First-principles data

formula  space group  case  functional  displacement of surface zirconium atoms away from the middle of the slab [Å]
trigonal C1 N2 Zr3(0001)  P-3m1, trigonal  a half-occupied layer of Zr termination above N  r²SCAN  -0.26